Simulation summary

O3 adsorbed on Rh(100)
functional: detailed balance with unit sticking on RPBE//rev-vdW-DF2
remark: the same calculation in rev-vdW-DF2 missed its lab check on binding energies; a stray imaginary mode, so a lower structure may lie near; some starts fell apart, so it may be short-lived
log10 of the desorption rate constant in s⁻¹ (200 °C): -5.9
log10 of the desorption rate constant in s⁻¹ (300 °C): -2.1
log10 of the desorption rate constant in s⁻¹ (400 °C): 0.5

adsorbed CH₃C(CH₂)CH₃ on Al-terminated Ni₂Al₃(101̄1)
functional: detailed balance with unit sticking on RPBE//rev-vdW-DF2
remark: the same calculation in rev-vdW-DF2 missed its lab check on binding energies
log10 of the desorption rate constant in s⁻¹ (200 °C): 11.0
log10 of the desorption rate constant in s⁻¹ (300 °C): 12.1
log10 of the desorption rate constant in s⁻¹ (400 °C): 12.9